First-principles data

CoAl (space group #221), relaxed [100] tensile loading at a fixed hydrostatic pressure of 4 GPa, with the pressurized crystal as the stress and strain reference | r2SCAN (remark: run without spin, though a magnetic state lies lower at the highest stress) | volume change (at 15% tensile strain) 5.3 % | volume change (at 17.5% tensile strain) 5.9 % | volume change (at 20% tensile strain) 6.5 % | volume change (at 22.5% tensile strain) 7.0 % | volume change (at 25% tensile strain) 7.8 %
Ru (space group #194), ordered alloy with iridium at a site fraction x = 1/16 on the ruthenium sublattice, electrically neutral P-6m2 cell of Ru15Ir, tensile test along [0001], fully relaxed apart from the imposed strain | r2SCAN | volume change (at 1% tensile strain) 0.5 % | volume change (at 2.5% tensile strain) 1.4 % | volume change (at 5% tensile strain) 3.0 % | volume change (at 7.5% tensile strain) 4.7 % | volume change (at 8.8% tensile strain) 5.5 % | volume change (at 10% tensile strain) 6.3 %
Cu (space group #225), ordered alloy with molybdenum at a site fraction x = 1/16 on the copper sublattice, neutral Im-3m Cu15Mo cell, [110] uniaxial tensile loading, all other stresses relaxed to zero | r2SCAN (remark: run without spin, though a magnetic state lies lower at the highest stress) | volume change (at 8.1% tensile strain) 1.3 % | volume change (at 8.8% tensile strain) 1.2 % | volume change (at 10% tensile strain) 1.0 %
SiC (space group F-43m), in uniaxial strain normal to (110), lateral lattice held | r2SCAN | volume change (at 1.2% tensile strain) 1.2 % | volume change (at 3% tensile strain) 3.0 % | volume change (at 6% tensile strain) 6.0 % | volume change (at 9% tensile strain) 9.0 % | volume change (at 12% tensile strain) 12.0 % | volume change (at 15% tensile strain) 15.0 %
ZrSi2 (space group Cmcm), C49 structure, axes c < a < b, in shear on (010) along [001], other stresses relaxed | r2SCAN | volume change (at 17.5% shear strain) 3.3 % | volume change (at 19.2% shear strain) 3.9 % | volume change (at 21% shear strain) 4.5 %